When CoNiInSb [Pmma] is calculated with SevenNet-0 (machine-learned potential), the atomic volume is 17.3 Å3/atom.
When ordered In0.2Al0.8N [I-4] is calculated with r²SCAN+SOC, the atomic volume is 11.3 Å3/atom.
When Cs2TaCl4I2 [I4/mmm] is calculated with PBEsol, the atomic volume is 33.9 Å3/atom.
When Co3Al4 [R-3m] is calculated with r2SCAN, the atomic volume is 12.7 Å3/atom.
When Hf4Si4TeS3 [I4mm] is calculated with PBEsol, the atomic volume is 17.8 Å3/atom.
When In6Al4P7NAs2 [Pm] is calculated with PET-OMAD-S (machine-learned potential), the atomic volume is 22.7 Å3/atom.
We ran LDA on Cs2AgPbBr3Cl3 [Fmm2] and found that its atomic volume is 30.6 Å3/atom.
When Y2IrGe [P21/m] is calculated with r2SCAN, the atomic volume is 22.4 Å3/atom.
We ran PBEsol on PuMn2Si2 [I4/mmm] and found that its atomic volume is 15.0 Å3/atom.
We ran PBEsol on Mg2Au9 [C2/m] and found that its atomic volume is 16.9 Å3/atom.
We ran LDA on ordered Sc0.25In0.25Ga0.25Al0.25N [Pm] and found that its atomic volume is 12.6 Å3/atom.
When IrPdNi4Ge4Si2 [I4mm] is calculated with LDA, the atomic volume is 13.4 Å3/atom.
When Ta11Nb [Cmmm] is calculated with PBEsol, the atomic volume is 17.7 Å3/atom.
We ran PET-OMat-S (machine-learned potential) on ordered CaCu4Sb1.5As0.5 [Amm2] and found that its atomic volume is 17.8 Å3/atom.
When ordered NdAlSi0.5Ge1.5 [P3m1] is calculated with MACE-MPA-0 (machine-learned potential), the atomic volume is 21.9 Å3/atom.
We ran PET-OMat-S (machine-learned potential) on ZrIn2Al [I4/mmm] and found that its atomic volume is 21.0 Å3/atom.
When Mn2Ga [I4/mmm] is calculated with MACE-MPA-0 (machine-learned potential), the atomic volume is 12.1 Å3/atom.
We ran PBEsol on Sc2SbBi [Pbcm] and found that its atomic volume is 25.9 Å3/atom.
When Pd3AsSe [C2/m] is calculated with PBEsol, the atomic volume is 17.4 Å3/atom.
We ran PET-MAD-S 1.6 (machine-learned potential) on Y5ScN6 [C2/m] and found that its atomic volume is 14.2 Å3/atom.
When Nb2Rh2InSb [I-42d] is calculated with PBEsol, the atomic volume is 19.1 Å3/atom.
We ran PBEsol on ordered HfSiTe0.5S0.5 [P4mm] and found that its atomic volume is 18.6 Å3/atom.
When LiAgLu2Te4 [P2/m] is calculated with r2SCAN, the atomic volume is 27.9 Å3/atom.
We ran SevenNet-0 (machine-learned potential) on Co11NiZn4C2 [I4mm] and found that its atomic volume is 11.0 Å3/atom.